DFT results

B3PW91 predicts that Rb2ZrBrCl5 [I4mm, #107] (remark: doubtful: it includes the strain energy of another functional's geometry) has an enthalpy of mixing ΔH_mix from the Fm-3m end members Rb2ZrBr6 and Rb2ZrCl6 of 0.968 meV/atom.